DFT results

formula, symmetry, functional, volume [Å³ per atom]
GaAlN₂, P3m1, DFT-PBEsol, 10.9